| crystal | functional | length of the newly formed Al–I bond in the first product [Å] | Mayer bond index for the Al-I bond formed in the first product | first product's Hirshfeld charge on aluminum [e] | interatomic distance R(Si-Cl) of the newly created bond in the second product [Å] | BO_Mayer(Si–Cl) of the new bond in product 2 | Si Hirshfeld charge (product 2) [e] |
|---|---|---|---|---|---|---|---|
| gas-phase ligand exchange between Al(CH3)2Cl and SiH2I2 to form Al(CH3)2I and SiH2ClI | ωB97X-D3(BJ) | 2.47 | 1.13 | 0.53 | 2.04 | 1.18 | 0.30 |